{"compound": "RbLaSi2Te2O12", "space_group": "P312", "system": "(0001) surface", "method": "DD-RSH-CAM, as a correction to r²SCAN+rVV10", "ionisation energy (DD-RSH-CAM) [eV]": 7.38, "EA (DD-RSH-CAM) [eV]": -0.19}
{"compound": "Y2O2(CO3)", "space_group": "C2/c", "system": "(001) surface", "method": "DD-RSH-CAM, as a correction to r²SCAN+rVV10", "ionisation energy (DD-RSH-CAM) [eV]": 8.24, "EA (DD-RSH-CAM) [eV]": 0.34}
{"compound": "Lu2HgSe2S2", "space_group": "R-3m", "system": "(0001) surface", "method": "DD-RSH-CAM, as a correction to r²SCAN+rVV10", "remark": "the crystal distorts in a learned potential", "ionisation energy (DD-RSH-CAM) [eV]": 7.59, "EA (DD-RSH-CAM) [eV]": 5.06}
{"compound": "K4Ba8SbAs3O4", "space_group": "Pm", "system": "(121) surface", "method": "DD-RSH-CAM, as a correction to r²SCAN+rVV10", "ionisation energy (DD-RSH-CAM) [eV]": 2.10, "EA (DD-RSH-CAM) [eV]": 0.72}
{"compound": "Na4MoO4Te", "space_group": "P-42m", "system": "(101) surface, against: GaAs", "method": "DD-RSH-CAM, as a correction to r²SCAN+rVV10", "ionisation energy (DD-RSH-CAM) [eV]": 5.50, "EA (DD-RSH-CAM) [eV]": 1.13}
{"compound": "Na3TeF", "space_group": "Pm-3m", "system": "(110) surface", "method": "DD-RSH-CAM, with the vacuum from r²SCAN", "ionisation energy (DD-RSH-CAM) [eV]": 3.98, "EA (DD-RSH-CAM) [eV]": -0.34}
{"compound": "RbZnSb", "space_group": "P6_3/mmc", "system": "(0001) surface", "method": "DD-RSH-CAM, as a correction to r²SCAN+rVV10", "remark": "about 2.4 eV more on a face of like energy", "ionisation energy (DD-RSH-CAM) [eV]": 1.43, "EA (DD-RSH-CAM) [eV]": -0.04}
{"compound": "La4Y2O9", "space_group": "C2/m", "system": "(20-1) surface", "method": "DD-RSH-CAM, as a correction to r²SCAN", "ionisation energy (DD-RSH-CAM) [eV]": 7.40, "EA (DD-RSH-CAM) [eV]": 1.22}
{"compound": "As2S3", "space_group": "P2_1/c", "system": "(010) surface", "method": "DD-RSH-CAM, as a correction to r²SCAN+rVV10", "ionisation energy (DD-RSH-CAM) [eV]": 6.21, "EA (DD-RSH-CAM) [eV]": 3.52}
{"compound": "Ba3(AsO4)2", "space_group": "R-3m", "system": "(0001) surface", "method": "DD-RSH-CAM, as a correction to r²SCAN", "ionisation energy (DD-RSH-CAM) [eV]": 6.91, "EA (DD-RSH-CAM) [eV]": -1.41}
{"compound": "W3O8(SO4)", "space_group": "P2_1/c", "system": "(100) surface", "method": "DD-RSH-CAM, as a correction to r²SCAN+rVV10", "ionisation energy (DD-RSH-CAM) [eV]": 11.58, "EA (DD-RSH-CAM) [eV]": 8.07}
{"compound": "ullmannite-type IrSbS", "system": "(100) surface, against: water", "method": "DD-RSH-CAM, as a correction to r²SCAN+rVV10", "ionisation energy (DD-RSH-CAM) [eV]": 5.70, "EA (DD-RSH-CAM) [eV]": 3.69}